NbW3Se7Te (P3m1) (+3% uniaxial strain along [1-100]) was studied in TM, where its density of states within about 0.4 eV of the Fermi level equals 0.250 states/eV per atom.
Within DFT-LDA, KLiCdSe2 (No. 12) is found to have a hole mass (harmonic mean over directions) of 0.524 m_e.